Computed values

| formula | symmetry | case | functional | result |
|---|---|---|---|---|
| AlMoTa2N2 | P4/nmm | Mo_Ta× center (site 1 of 2), supercell of 48 atoms | r²SCAN+D3(BJ)-ATM+SOC | DOS within ~0.4 eV of E_F 0.306 states/eV per atom |
| GaNi3Ca2Ge4 | P-4m2 | v_Ni× center (5-fold site), supercell of 30 atoms | HSE06 hybrid DFT | DOS within ~0.4 eV of E_F 0.333 states/eV per atom |
| Sc12ZrIn3 | P4/mmm | Zn substituting for In (site 2 of 2), 1 in 6 | HSE06 hybrid DFT | DOS within ~0.4 eV of E_F 1.008 states/eV per atom |
| Rh8Y3Mg | Cm | Rh_Y× center (next to 3 Mg, 12 Rh and 1 Y), supercell of 36 atoms | N12 | DOS within ~0.4 eV of E_F 0.940 states/eV per atom |
| VW3S7Se | Pm | Va_S× center (site 4 of 7), supercell of 24 atoms | DFT-LDA | DOS within ~0.4 eV of E_F 0.388 states/eV per atom |
| Co25Pb2 | R-3m | far pair | TM | DOS within ~0.4 eV of E_F 1.072 states/eV per atom; spin polarisation near the Fermi level -69.70 %; largest local spin magnetic moment μ_spin 1.761 μ_B |
| Ti5Si3 | P63/mcm | Na substituting for Ti (15-fold site), 1 in 20 | HSE06 hybrid DFT | DOS within ~0.4 eV of E_F 0.410 states/eV per atom |
| Fe2IrZn | Cmmm | neutral Ir-on-Zn antisite, 32-atom cell | DFT (PBEsol) | DOS within ~0.4 eV of E_F 0.940 states/eV per atom; spin polarisation near the Fermi level -15.05 %; net spin magnetic moment per cell 38.72 μ_B; largest local spin magnetic moment μ_spin 2.370 μ_B |